Calculations on the polar Pca2₁ phase of HfO2 with 12.5 cat.% La and compensating vacancies on 3.12% of O sites, the La filling adjacent cation planes perpendicular to b in turn (unstrained Hf28La4O62 supercell) with r2SCAN+rVV10 (remark: not checked against measurements) yield a direction-averaged optical permittivity of 4.67.
With HSE06 on r2SCAN+rVV10 geometries, we obtain for vacancy-compensated Hf-doped Al0.75Sc0.25N in the layered hexagonal phase, kept flat, with 6.25% Hf and 2.08% vacancies per cation site (in-plane lattice fixed to that of wurtzite (0001) at -3% biaxial strain, one Al32Sc12Hf3N48 special quasirandom structure) (remark: not checked against measurements) an energy relative to the wurtzite film of 385.0 meV per formula unit.
Calculations on penetration of atomic fluorine into the aluminum-terminated (100) surface of NiAl (adsorbed fluorine at 4.5 atoms per nm² (3 per cell), only the most loosely bound atom below the surface, moving from its most favorable site at most 2.15 Å deep to the most favorable one between 2.15 and 4.3 Å deep) with BEEF-vdW on rescaled rev-vdW-DF2 geometries (remark: not checked against measurements; metastable, as a structure with another adatom moved lies lower) yield an overall activation energy (no ZPE) of 1.02 eV.
With r2SCAN on r2SCAN+rVV10 geometries, we obtain for an O atom (in C3H9O5Si; bonded to O and C) of the adsorbed product of the step O-SiMe(OMe)2* + O3 → O-Si(OMe)2(OOOMe)* (earlier: SiMe(OMe)3 binds at O-H and loses OMe as MeOH) on (101) face of alpha-cristobalite SiO2 carrying 4.9 hydroxyls per square nanometre as single silanols (0.61 nm⁻² coverage) (remark: the product may have lower forms; less sure, as electrons probably drifted into a level that the hole pulls down) a final-state partial charge on O from Bader analysis, including the charge of the core hole of -0.26 e and a Bader electron gain ΔN of the adsorbate in response to core ionization (overestimates the transferred charge) of 0.07.
With r2SCAN with HSE06 band edges, we obtain for tungsten substituting for lead in orthorhombic PbZrO3 (lead zirconium oxide) (space group Pbam) (on the 4h site with 8 O neighbours at a mean 2.73 Å, elemental reservoirs) (remark: not checked against measurements) a ΔHf (EF = E_VBM + Eg/2) of -0.27 eV and a most stable charge state with the Fermi level at midgap of 4 e.
Calculations on zinc substituting for tin in tetragonal rutile stannic oxide (charge 0, spin 1, about C2v symmetry, nucleus: Sn with 6 O at 2.05 to 2.08 Å, 4.8 Å from the atom with the most spin, mean of 4 alike) with HSE06 (remark: a lower, rearranged state exists; the isotropic part lacks core polarization) yield a smallest-magnitude principal value of the ¹¹⁹Sn hyperfine tensor of 5.40 MHz, a principal ¹¹⁹Sn hyperfine coupling constant of intermediate magnitude of 6.61 MHz and a largest-magnitude ¹¹⁹Sn A-tensor principal component of 6.68 MHz.
With ωB97M-V/SMD//B3LYP-D4, we obtain for the wet-etch step in which aqueous F⁻ breaks the Ta-O bond of the Ta2O5 cluster model TaO(OH)2-OTaO(OH)2 (2 extra explicit H2O, [etchant] = 1 M, incoming ligand coordinates to the metal first) (remark: this method missed its lab check; the change with temperature is unreliable; rough, as its top isn't a saddle; the metal has fewer neighbors than in many solids, so may react far more easily than its film; the metal may hold too few waters; ωB97M-V's barriers on metals are below measured ones; forms with a further bridge, which can be much lower, were left out) a largest free energy barrier at 80 °C measured from the reactants or any preceding minimum of 43.2 kJ/mol and a lg(k/s⁻¹) per bond from Eyring theory at 80 °C and c(etchant) = 1 mol/L of 6.5.
Calculations on carbon substituting for nitrogen in monoclinic ScAl7N8 (space group Cm) (ordered alloy, Wyckoff 4b, NN: 3 Al + 1 Sc, d_avg = 1.91 Å) with r2SCAN with HSE06 band edges (remark: a further charge may be stable; a charge may not be stable; the carriers may be the host's own; this method missed its lab check) yield a max. stable charge state q of 5 e.
Calculations on an In atom (bonded to 5 O at 2.06 to 2.19 Å) in In-Zn-O in the amorphous phase (In:Zn at. ratio 1:3) (no defects, quench #7) with LAK on r2SCAN geometries (remark: such values missed their lab check, which had only other elements; a learned potential made the glass) yield a QCC C_Q for In-115 of 177 MHz.
With r2SCAN+rVV10, we obtain for the etch step *NH2 + *NH → *N + NH3(g) (NH3 forming from NH2 and a neighbouring NH; once the site has reacted with 3 HCl) on clean β-Mo2N(001) surface (A = 1.44 nm² per surface cell) (remark: r2SCAN+rVV10's magnetism here may be an artefact; the surface is metastable, as it has a lower form) a r(N-H) at the TS, bond formed of 1.42 angstrom, a N-H separation at the saddle point (bond broken in the reaction) of 1.23 angstrom, a N–Mo distance at the saddle point, shorter of two bonds broken by the reaction of 2.14 angstrom, a N–Mo distance at the saddle point, longer of two bonds broken by the reaction of 3.89 angstrom and a lower bound on the imaginary frequency of the transition state of 1377 1/cm.
With LC-ωPBE-D3(BJ)/SMD//B3LYP-D4, we obtain for the combined attack of H3PO4 and H3O⁺ on Si(OH)2F-OH with Si–O bond breaking in aqueous medium (3 extra explicit H2O, [preassociated etchant] = 1 M, associative mechanism) (remark: this method missed its lab check) a ΔGRC relative to isolated reactants (T = 25 °C) of 22.0 kJ/mol, an activation free energy from the separated reactants to the first transition state (Si–O bond formation) at 25 °C of 49.4 kJ/mol, a Gibbs energy change from the separated reactants to the first intermediate (adduct) at 25 °C of 33.7 kJ/mol, a Gibbs energy ΔG of transition state 2 (transfer of hydrogen) relative to the infinitely separated reactants at 25 °C of 41.8 kJ/mol, a G(INT2, adduct) − G(separated reactants) at 25 °C of 31.0 kJ/mol and an Int3 adduct free energy vs. free reactants (25 °C) of 27.4 kJ/mol.
Calculations on Al on Zr's site next to W on Hf's site in HfZrO4 (space group Pc) (polar orthorhombic phase, Hf and Zr in alternate (001) planes, charge -1, spin 1, about C1 symmetry, nucleus: W with 7 O at 2.02 to 2.27 Å, part of the defect and with the most spin) with HSE06 (remark: transition-metal guests' couplings missed their lab check; much of the isotropic part may be the PAW potential's error; the PAW potential made test molecules' isotropic parts too large; the orbital term is left out, and may be large; the isotropic part lacks core polarization; in a test radical the isotropic part was over 25% off the all-electron value) yield a principal ¹⁸³W hyperfine coupling constant (smallest in magnitude) of -165 MHz, a ¹⁸³W A-tensor principal component with the second-largest absolute value of -189 MHz and a ¹⁸³W principal hyperfine coupling constant of largest magnitude of -194 MHz.
With r2SCAN + harmonic transition-state theory, we obtain for an In dangling bond (backed by two As and two O) near the Al2O3/In-terminated InAs(001) interface (1.0 Å into the InAs from interface 1, the upper cation-terminated (001) face of InAs against Al2O3, total charge 0, reaction: In• + HF → In-F + H) (remark: one path at one site in one model; the released atom ends up bonded, not free; an end point may not be fully relaxed; may include a change elsewhere in the stack; a carrier stays in the bands, so the reacting atoms have another charge; only H's modes are counted; no tunnelling; not checked against measurements) a reverse H/D kinetic isotope effect at 125 °C of 2.2 and a reverse H/D kinetic isotope effect at 400 °C of 1.8.
Calculations on the gas-phase dissociation Hf(SiH3)(NMe2)3⁻ → Hf(NMe2)3 + SiH3⁻ with ωB97M-V//ωB97X-D3(BJ) (remark: not checked against measurements; the ion is at best metastable; a dipole-bound anion wouldn't show in this basis) yield a 0 K dissociation energy of 1.54 eV.
Calculations on a vacancy–hydrogen defect pair (V_N–H_i) in β-silicon nitride (N sublattice position coordinated by 3 Si atoms, mean separation 1.73 Å, total spin magnetization 1 μB (charge state +1), 0 μB (charge state 0), metastable state of the +1 defect) with DD-r2SCAN (remark: one charge is never the lowest (negative U); such values missed their lab check) yield a vertical emission energy for radiative electron capture at charge state +1 of 3.71 eV and a vertical photoionisation energy for hole release from charge state +1 of 3.24 eV.
Calculations on K on Si's site in diamond cubic Si (space group Fd-3m) (neutral, 1 unpaired electron, K relaxed off the site, 1e20 defects/cm³) with HSE06 (partly with r2SCAN force constants) + T-matrix and Boltzmann transport (remark: the same calculation in r2SCAN missed its lab check; leaves out scattering by the defect's spin or reorientation; from a small supercell, whose images affect the defect strongly; rough, as an atom is too loosely held to be harmonic) yield a mean phonon-defect scattering rate τ⁻¹ at 1 THz from the force-constant perturbation VK alone of 0.74 ns⁻¹, a mean phonon-defect scattering rate τ⁻¹ at 1.5 THz from the force-constant perturbation VK alone of 63 ns⁻¹, a mean phonon-defect scattering rate τ⁻¹ at 2 THz from the force-constant perturbation VK alone of 36 ns⁻¹, a mean phonon-defect scattering rate τ⁻¹ at 3 THz from the force-constant perturbation VK alone of 130 ns⁻¹, a mean phonon-defect scattering rate τ⁻¹ at 4 THz from the force-constant perturbation VK alone of 190 ns⁻¹ and a mean phonon-defect scattering rate τ⁻¹ at 6 THz from the force-constant perturbation VK alone of 190 ns⁻¹.